{"formula": "TiWCB", "sg": "R3m", "case": "on the lattice of TiWCN", "xc": "DFT-PBEsol", "average nearest-neighbor distance [angstrom]": 2.135, "average of the 6 shortest interatomic distances from the B site [angstrom]": 2.166}
{"formula": "CIn2O", "sg": "#156", "xc": "DFT-PBE", "density of states within about 0.2 eV of the Fermi energy [states/eV per atom]": 0.202, "mean Fermi velocity ⟨vF⟩ [10⁵ m/s]": 3.949}
{"formula": "BiCs2F6Na", "sg": "#123", "xc": "DFT-PBEsol", "remark": "without LO-TO splitting", "top zone-centre optical mode [cm⁻¹]": 421}
{"formula": "Mo4SeTe7", "sg": "P3m1", "xc": "DFT-PBE", "remark": "doubtful", "electron effective mass m* [mₑ]": 0.84}